Calculated properties

When the aqueous cleavage of the Si-N bond of Si(NH2)3-NH2 (a cluster model of silicon nitride) by H3PO4 (4 further explicit waters, etchant at 1 mol/L, associative path) is calculated with r²SCAN-D4/SMD//B3LYP-D4 (remark: this method missed its lab check; ωB97M-V's Si-N barriers are far below those from measured etch rates), the Gibbs energy of activation at 25 °C taken as the largest increase from the reactants or any preceding minimum is 50.5 kJ mol⁻¹ and the log₁₀(k_TST/s⁻¹) per bond (25 °C, [etchant] = 1 M) is 3.9. When the aqueous cleavage of the Si-N bond of Si(NH2)2(OH)-NH2 (a cluster model of silicon nitride) by water (helped by NH3) (3 further explicit waters, etchant at 1 mol/L, direct path with no adduct) is calculated with ωB97M-V/C-PCM//B3LYP-D4 (remark: this method missed its lab check; ωB97M-V's Si-N barriers are far below those from measured etch rates), the Gibbs energy of activation at 25 °C taken as the largest increase from the reactants or any preceding minimum is 72.2 kJ mol⁻¹ and the log₁₀(k_TST/s⁻¹) per bond (25 °C, [etchant] = 1 M) is 0.1. When the Si–Ge oxidation reaction between HO2⁻ and the SiH2(GeH3)–GeH3 molecular cluster model of SiGe in aqueous solution (1 further explicit water, etchant at 1 mol/L, multistep oxidation) is calculated with ωB97M-V/C-PCM//B3LYP-D4 (remark: this method missed its lab check; with so few waters the barrier may be far off; ωB97M-V's barriers for Ge and SiGe are far above those from measured etch rates), the Gibbs energy of activation at 25 °C taken as the largest increase from the reactants or any preceding minimum is 36.5 kJ mol⁻¹ and the log₁₀(k_TST/s⁻¹) per bond (25 °C, [etchant] = 1 M) is 6.4. We ran PBE0-D3(BJ)/SMD//B3LYP-D4 on HF2⁻-induced Si–C bond scission in Si(OH)3–CH3 (low-k OSG cluster model) in aqueous solution (4 further explicit waters, etchant at 1 mol/L, an alternative to the lowest path found, direct path with no adduct) (remark: this method missed its lab check) and found that its Gibbs energy of activation at 25 °C taken as the largest increase from the reactants or any preceding minimum is 160.5 kJ mol⁻¹. We ran ωB97M-V/SMD//B3LYP-D4 on silicon-germanium bond oxidation by an aqueous etchant of H2O2 plus HCl in the Si(GeH3)2(OH)-GeH3 cluster used to model SiGe (3 further explicit waters, etchant at 1 mol/L, its parts already together, multistep oxidation) (remark: this method missed its lab check; a structure keeps a stray imaginary mode; ωB97M-V's barriers for Ge and SiGe are far above those from measured etch rates) and found that its Gibbs energy of activation at 25 °C taken as the largest increase from the reactants or any preceding minimum is 103.5 kJ mol⁻¹ and its common logarithm of the transition-state theory (TST) rate per bond per second with 1 molar pre-associated etchant at 25 °C is -5.3. We ran r²SCAN-D4/SMD//B3LYP-D4 on the aqueous cleavage of the Si-H bond of Si(OSiH3)(SiH3)2-H (a cluster model of silicon's native oxide) by HF with H3O⁺ (3 further explicit waters, etchant at 1 mol/L, its parts already together, associative path) (remark: this method missed its lab check) and found that its Gibbs energy of activation at 25 °C taken as the largest increase from the reactants or any preceding minimum is 70.8 kJ mol⁻¹ and its common logarithm of the transition-state theory (TST) rate per bond per second with 1 molar pre-associated etchant at 25 °C is 0.4. When the rupture of the silicon–silicon bond in a SiH(OH)2-SiH3 cluster representing silicon by HF together with H3O⁺ in aqueous medium (3 further explicit waters, etchant at 1 mol/L, its parts already together, associative path) is calculated with ωB97M-V/C-PCM//B3LYP-D4 (remark: this method missed its lab check), the Gibbs energy of activation at 25 °C taken as the largest increase from the reactants or any preceding minimum is 124.1 kJ mol⁻¹ and the common logarithm of the transition-state theory (TST) rate per bond per second with 1 molar pre-associated etchant at 25 °C is -9.0. We ran PBE0-D3(BJ)/SMD//B3LYP-D4 on the aqueous cleavage of the Sn-O bond of Sn(CH3)2(OH)-OSn(OH)2CH3 (a cluster model of a tin-oxo resist) by F⁻ (3 further explicit waters, etchant at 1 mol/L, a path on which the metal first binds the new group) (remark: this method missed its lab check; rough, as its top isn't a saddle; the metal has fewer neighbors than in many solids, so may react far more easily than its film; the metal may hold too few waters; ωB97M-V's barriers on metals are below measured ones; forms with a further bridge, which can be much lower, were left out) and found that its Gibbs energy of activation at 25 °C taken as the largest increase from the reactants or any preceding minimum is 31.2 kJ mol⁻¹ and its log₁₀(k_TST/s⁻¹) per bond (25 °C, [etchant] = 1 M) is 7.3. We ran ωB97M-V/C-PCM//B3LYP-D4 on aqueous Si–Si hydrolysis of the silicon model cluster Si(OH)3–SiF3 (3 further explicit waters, in pure water, associative path) (remark: this method missed its lab check) and found that its Gibbs energy of activation at 25 °C taken as the largest increase from the reactants or any preceding minimum is 57.9 kJ mol⁻¹ and its decadic logarithm of the Eyring–Polanyi rate per bond in s⁻¹ at 25 °C in neat water is 2.7. We ran r²SCAN-D4/SMD//B3LYP-D4 on the H3O⁺-promoted hydrolysis of the Si–N bond of the Si3N4 model cluster Si(NHSiH3)(NH2)2-NH2 in water (3 further explicit waters, etchant at 1 mol/L, associative path) (remark: this method missed its lab check; ωB97M-V's Si-N barriers are far below those from measured etch rates) and found that its effective activation Gibbs energy at 25 °C (maximum rise above the lowest preceding minimum, reactants and off-path minima included) is 28.9 kJ mol⁻¹. When aqueous silicon–hydrogen bond oxidation in the Si(SiH3)3–H cluster model of Si with H2O2 as the oxidizer (2 further explicit waters, etchant at 1 mol/L, an alternative to the lowest path found, one-step oxidation) is calculated with ωB97M-V/C-PCM//B3LYP-D4 (remark: this method missed its lab check; a closed shell was kept, though an open one is lower; probably too high, as this functional overestimates saddles with a long O-O bond), the Gibbs energy of activation at 25 °C taken as the largest increase from the reactants or any preceding minimum is 180.2 kJ mol⁻¹. When the aqueous cleavage of the Al-P bond of Al(OH)2(H2O)-PH2 (a cluster model of AlP) by HF (3 further explicit waters, etchant at 1 mol/L, an alternative to the lowest path found, direct path with no adduct) is calculated with PBE0-D3(BJ)/SMD//B3LYP-D4 (remark: this method missed its lab check; the metal has fewer neighbors than in many solids, so may react far more easily than its film; the metal may hold too few waters; ωB97M-V's barriers on metals are below measured ones), the Gibbs energy of activation at 25 °C taken as the largest increase from the reactants or any preceding minimum is 38.3 kJ mol⁻¹. When the aqueous reaction Si(OH)3-OH + H3O⁺ (acid hydrolysis of the Si-O bond) (6 further explicit waters, etchant at 1 mol/L, an alternative to the lowest path found, associative path) is calculated with r²SCAN-D4/SMD//B3LYP-D4 (remark: this method missed its lab check; probably too high, as the hydronium must stay beside the bond), the Gibbs energy of activation at 25 °C taken as the largest increase from the reactants or any preceding minimum is 57.1 kJ mol⁻¹. When the aqueous cleavage of the Si-N bond of Si(SiH3)(NH2)2-NHSiH3 (a cluster model of silicon-rich nitride) by water (helped by H3PO4) (3 further explicit waters, etchant at 1 mol/L, associative path) is calculated with r²SCAN-D4/SMD//B3LYP-D4 (remark: this method missed its lab check; probably overstates the barrier, as another protonated group would leave first; another of the molecules may react from a side branch more easily; ωB97M-V's Si-N barriers are far below those from measured etch rates), the Gibbs energy of activation at 25 °C taken as the largest increase from the reactants or any preceding minimum is 33.3 kJ mol⁻¹ and the log₁₀(k_TST/s⁻¹) per bond (25 °C, [etchant] = 1 M) is 7.0. We ran LC-ωPBE-D3(BJ)/SMD//B3LYP-D4 on the aqueous cleavage of the Si-O bond of Si(OH)3-OSO2OH (a cluster model of SiO2 in sulfuric acid) by HO2⁻ (keeping its O-O bond) (3 further explicit waters, etchant at 1 mol/L, associative path) (remark: this method missed its lab check) and found that its Gibbs energy of activation at 25 °C taken as the largest increase from the reactants or any preceding minimum is 46.3 kJ mol⁻¹ and its log₁₀(k_TST/s⁻¹) per bond (25 °C, [etchant] = 1 M) is 4.7. We ran ωB97M-V/SMD//B3LYP-D4 on the aqueous cleavage of the Si-N bond of Si(OSiH3)2(NH2)-NHSiH3 (a cluster model of silicon oxynitride) by H2PO4⁻ (3 further explicit waters, etchant at 1 mol/L, associative path) (remark: this method missed its lab check; probably overstates the barrier, as another protonated group would leave first; ωB97M-V's Si-N barriers are far below those from measured etch rates) and found that its Gibbs energy of activation at 25 °C taken as the largest increase from the reactants or any preceding minimum is 44.1 kJ mol⁻¹ and its log₁₀(k_TST/s⁻¹) per bond (25 °C, [etchant] = 1 M) is 5.1. When the aqueous cleavage of the Si-Ge bond of Si(OH)-Ge at a corner of a ten-atom cage cut from silicon and capped with H, as on a (111) face, with Si elsewhere (a cluster model of SiGe) by OH⁻ (3 further explicit waters, etchant at 1 mol/L, an alternative to the lowest path found, associative path) is calculated with PBE0-D3(BJ)/SMD//B3LYP-D4 (remark: this method missed its lab check; ωB97M-V's barriers for Ge and SiGe are far above those from measured etch rates), the Gibbs energy of activation at 25 °C taken as the largest increase from the reactants or any preceding minimum is 68.7 kJ mol⁻¹. When the reaction of InCl2(H2O)–NHIn(OH)2(H2O) (model compound for InN) with HF and the H3O⁺ ion that cleaves the In–N linkage in water (3 further explicit waters, etchant at 1 mol/L, its parts already together, a path on which the metal first binds the new group) is calculated with LC-ωPBE-D3(BJ)/SMD//B3LYP-D4 (remark: this method missed its lab check; the metal has fewer neighbors than in many solids, so may react far more easily than its film; the metal may hold too few waters; ωB97M-V's barriers on metals are below measured ones; forms with a further bridge, which can be much lower, were left out), the Gibbs energy of activation at 25 °C taken as the largest increase from the reactants or any preceding minimum is 68.2 kJ mol⁻¹ and the common logarithm of the transition-state theory (TST) rate per bond per second with 1 molar pre-associated etchant at 25 °C is 0.8. When the aqueous oxidation of the In-As bond of In(OH)2(H2O)-AsH2 (a cluster model of InAs) by H2O2 (1 further explicit water, etchant at 1 mol/L, a second alternative to the lowest path found, multistep oxidation) is calculated with PBE0-D3(BJ)/SMD//B3LYP-D4 (remark: this method missed its lab check; the metal has fewer neighbors than in many solids, so may react far more easily than its film; the metal may hold too few waters; ωB97M-V's barriers on metals are below measured ones), the Gibbs energy of activation at 25 °C taken as the largest increase from the reactants or any preceding minimum is 126.1 kJ mol⁻¹. When the aqueous cleavage of the Si-O bond of Si(OH)2-O in the ring Si(OH)2O(SiH2O)3 (a cluster model of SiO2) by HO2⁻ (keeping its O-O bond) (3 further explicit waters, etchant at 1 mol/L, associative path) is calculated with ωB97M-V/SMD//B3LYP-D4 (remark: this method missed its lab check), the Gibbs energy of activation at 25 °C taken as the largest increase from the reactants or any preceding minimum is 57.7 kJ mol⁻¹, the log₁₀(k_TST/s⁻¹) per bond (25 °C, [etchant] = 1 M) is 2.7 and the decimal logarithm of the second-order Eyring rate coefficient per bond in dm³ mol⁻¹ s⁻¹ at 25 °C and infinite dilution is 6.1. When the aqueous cleavage of the Si-H bond of Si-H at a corner of a ten-atom cage cut from silicon and capped with H, as on a (111) face (a cluster model of silicon) by HF2⁻ with NH4⁺ (3 further explicit waters, etchant at 1 mol/L, its parts already together, direct path with no adduct) is calculated with ωB97M-V/SMD//B3LYP-D4 (remark: this method missed its lab check), the Gibbs energy of activation at 25 °C taken as the largest increase from the reactants or any preceding minimum is 125.2 kJ mol⁻¹ and the common logarithm of the transition-state theory (TST) rate per bond per second with 1 molar pre-associated etchant at 25 °C is -9.1. When the Si–N bond-breaking reaction of the SiCN model cluster Si(CH3)(NH2)2-NHSiH3 with HF and HCl in water (3 further explicit waters, etchant at 1 mol/L, its parts already together, associative path) is calculated with PBE0-D3(BJ)/SMD//B3LYP-D4 (remark: this method missed its lab check; probably overstates the barrier, as another protonated group would leave first; ωB97M-V's Si-N barriers are far below those from measured etch rates), the Gibbs energy of activation at 25 °C taken as the largest increase from the reactants or any preceding minimum is 48.3 kJ mol⁻¹ and the common logarithm of the transition-state theory (TST) rate per bond per second with 1 molar pre-associated etchant at 25 °C is 4.3. When the aqueous cleavage of the Ge-Si bond of Ge(OH)-Si at a corner of a ten-atom cage cut from silicon and capped with H, as on a (111) face, with Si elsewhere (a cluster model of SiGe) by HF (3 further explicit waters, etchant at 1 mol/L, an alternative to the lowest path found, direct path with no adduct) is calculated with ωB97M-V/C-PCM//B3LYP-D4 (remark: this method missed its lab check; rough, as a constrained structure stands in for a saddle; ωB97M-V's barriers for Ge and SiGe are far above those from measured etch rates), the Gibbs energy of activation at 25 °C taken as the largest increase from the reactants or any preceding minimum is 161.2 kJ mol⁻¹. We ran ωB97M-V/C-PCM//B3LYP-D4 on the aqueous cleavage of the In-O bond of [In(OH)3-OSi(OH)3]⁻ (a cluster model of a silicate of In) by H2O2 (keeping its O-O bond) (3 further explicit waters, etchant at 1 mol/L, a path on which the metal first binds the new group) (remark: this method missed its lab check; the metal has fewer neighbors than in many solids, so may react far more easily than its film; the metal may hold too few waters; ωB97M-V's barriers on metals are below measured ones; forms with a further bridge, which can be much lower, were left out) and found that its Gibbs energy of activation at 25 °C taken as the largest increase from the reactants or any preceding minimum is 44.7 kJ mol⁻¹ and its log₁₀(k_TST/s⁻¹) per bond (25 °C, [etchant] = 1 M) is 5.0. We ran ωB97M-V/C-PCM//B3LYP-D4 on the aqueous cleavage of the Sc-O bond of ScF2(H2O)-OSc(OH)2(H2O) (a cluster model of Sc2O3) by F⁻ (3 further explicit waters, etchant at 1 mol/L, a path on which the metal first binds the new group) (remark: this method missed its lab check; the metal has fewer neighbors than in many solids, so may react far more easily than its film; the metal may hold too few waters; ωB97M-V's barriers on metals are below measured ones; forms with a further bridge, which can be much lower, were left out) and found that its Gibbs energy of activation at 25 °C taken as the largest increase from the reactants or any preceding minimum is 54.0 kJ mol⁻¹ and its log₁₀(k_TST/s⁻¹) per bond (25 °C, [etchant] = 1 M) is 3.3. We ran ωB97M-V/SMD//B3LYP-D4 on the cleavage of the Si–N bond of the silicon nitride cluster model SiF3-NHSiH3 by H3PO4 in aqueous solution (2 further explicit waters, etchant at 1 mol/L, associative path) (remark: this method missed its lab check; rough, as its top isn't a saddle; ωB97M-V's Si-N barriers are far below those from measured etch rates) and found that its effective activation Gibbs energy at 25 °C (maximum rise above the lowest preceding minimum, reactants and off-path minima included) is 47.3 kJ mol⁻¹ and its log₁₀(k_TST/s⁻¹) per bond (25 °C, [etchant] = 1 M) is 4.5. We ran LC-ωPBE-D3(BJ)/SMD//B3LYP-D4 on the cleavage of the In–As bond by HF in water for the In(OH)2(H2O)-AsH2 cluster model of InAs (6 further explicit waters, etchant at 1 mol/L, an alternative to the lowest path found, a path on which the metal first binds the new group) (remark: this method missed its lab check; rough, as a constrained structure stands in for a saddle; the metal has fewer neighbors than in many solids, so may react far more easily than its film; the metal may hold too few waters; ωB97M-V's barriers on metals are below measured ones) and found that its Gibbs energy of activation at 25 °C taken as the largest increase from the reactants or any preceding minimum is 73.8 kJ mol⁻¹. When the oxidative attack of H2O2 on the Ge–Si bond of the GeH2F–SiH3 cluster model of SiGe in water (3 further explicit waters, etchant at 1 mol/L, an alternative to the lowest path found, multistep oxidation) is calculated with r²SCAN-D4/SMD//B3LYP-D4 (remark: this method missed its lab check; ωB97M-V's barriers for Ge and SiGe are far above those from measured etch rates), the Gibbs energy of activation at 25 °C taken as the largest increase from the reactants or any preceding minimum is 91.9 kJ mol⁻¹. We ran PBE0-D3(BJ)/SMD//B3LYP-D4 on Si–H bond cleavage in the silicon cluster model Si(SiH3)3-H by OH⁻ in aqueous solution (1 further explicit water, etchant at 1 mol/L, associative path) (remark: this method missed its lab check; with so few waters the barrier may be far off) and found that its Gibbs energy of activation at 25 °C taken as the largest increase from the reactants or any preceding minimum is 49.9 kJ mol⁻¹ and its log₁₀(k_TST/s⁻¹) per bond (25 °C, [etchant] = 1 M) is 4.1. We ran ωB97M-V/SMD//B3LYP-D4 on the aqueous reaction of the HF2⁻ ion with B(OH)2-OSi(OH)3 (a model cluster for borosilicate glass) that breaks the B–O bond (1 further explicit water, etchant at 1 mol/L, associative path) (remark: this method missed its lab check; with so few waters the barrier may be far off) and found that its Gibbs energy of activation at 25 °C taken as the largest increase from the reactants or any preceding minimum is 46.4 kJ mol⁻¹, its log₁₀(k_TST/s⁻¹) per bond (25 °C, [etchant] = 1 M) is 4.7 and its decimal logarithm of the second-order Eyring rate coefficient per bond in dm³ mol⁻¹ s⁻¹ at 25 °C and infinite dilution is 4.9. When the aqueous Si(OSiH3)(OH)2-OSiH3 + HF2⁻ reaction (Si–O cleavage, SiO2 cluster model) (1 further explicit water, etchant at 1 mol/L, associative path) is calculated with LC-ωPBE-D3(BJ)/SMD//B3LYP-D4 (remark: this method missed its lab check; with so few waters the barrier may be far off), the Gibbs energy of activation at 25 °C taken as the largest increase from the reactants or any preceding minimum is 48.3 kJ mol⁻¹ and the log₁₀(k_TST/s⁻¹) per bond (25 °C, [etchant] = 1 M) is 4.3. We ran ωB97M-V/C-PCM//B3LYP-D4 on the combined attack of H3PO4 and H3O⁺ on Si(OH)3-OH with Si–O bond breaking in aqueous medium (3 further explicit waters, etchant at 1 mol/L, its parts already together, associative path) (remark: this method missed its lab check) and found that its Gibbs energy of activation at 25 °C taken as the largest increase from the reactants or any preceding minimum is 60.2 kJ mol⁻¹ and its common logarithm of the transition-state theory (TST) rate per bond per second with 1 molar pre-associated etchant at 25 °C is 2.2.